DFT results

Crystal & Symmetry & Case & Method & Result \\
\hline
AlCuAg$_2$ & P4mm, no. 99 & (110) slab, slab thickness = 6.4 Å & r²SCAN & average nearest-neighbor distance 2.572 angstrom; z$_{max}$ − z$_{min}$ of the slab's atomic positions 4.320 angstrom; shortest interatomic contact 2.431 angstrom \\
MgTe & Pmmn, no. 59 & (010) slab, slab thickness = 7.0 Å & HSE06 & average nearest-neighbor distance 2.753 angstrom; z$_{max}$ − z$_{min}$ of the slab's atomic positions 4.695 angstrom; shortest interatomic contact 2.730 angstrom \\
CuLa$_3$O$_6$ & P2/m, no. 10 & (110) slab, slab thickness = 6.3 Å & HSE06 & average nearest-neighbor distance 2.069 angstrom; z$_{max}$ − z$_{min}$ of the slab's atomic positions 4.873 angstrom; shortest interatomic contact 1.820 angstrom \\
PdRuLa$_2$ & Fm-3m, no. 225 & (110) slab, slab thickness = 7.5 Å & r²SCAN & average nearest-neighbor distance 2.976 angstrom; z$_{max}$ − z$_{min}$ of the slab's atomic positions 5.140 angstrom; shortest interatomic contact 2.771 angstrom \\
VZr$_3$Se$_8$ & R-3m, no. 166 & two-dimensional structure, 2 ML & rVV10 & average nearest-neighbor distance 2.639 angstrom; thickness excluding van der Waals radii 9.644 angstrom; mean layer spacing 6.345 angstrom \\
Al$_2$CoTi & R-3m, no. 166 & (11-20) slab, slab thickness = 4.1 Å & r²SCAN & average nearest-neighbor distance 2.484 angstrom; z$_{max}$ − z$_{min}$ of the slab's atomic positions 2.738 angstrom; shortest interatomic contact 2.169 angstrom \\
EuVO4 & - & (001) film, about 11 Å thick, with S for the outermost O & PBEsol & average nearest-neighbor distance 1.906 angstrom; thickness excluding van der Waals radii 11.68 angstrom; substituent–host NN distance in the slab 2.230 angstrom \\
CrAlF6 & R-3 & (11-20) surface, 7.4 Å film & HSE06 & average nearest-neighbor distance 1.768 angstrom; z$_{max}$ − z$_{min}$ of the slab's atomic positions 7.954 angstrom; shortest interatomic contact 1.645 angstrom \\